DFT results

Formula; System; Method; Remark; Formation energy of the added N (relative to N2 at 0 K, uncorrected) [eV]
wurtzite Al₀.₆₇Sc₀.₃₃N(0001) film sandwiched between two Pt(111) electrodes under short-circuit boundary conditions; 8 cation planes thick, ordered alloy with zigzag chains of the rarer cation, fcc Pt strained to fit the film, abrupt single-domain model, polarized from bottom to top, with one added N atom in the layer of cation plane 3 from the bottom, one per 55 Å², neutral cell; spin-polarized r2SCAN+rVV10 on geometries relaxed without spin; not checked against measurements; 2.88